Simulation summary

## TiSnS4(110) surface (Imma), 10.0 Å thick layer
PET-OMat-S (machine-learned potential) results
surface energy: 0.3 J/m2

## Al2OSe2 (Imm2)
HSE06 results
atomic volume: 23 Å³ per atom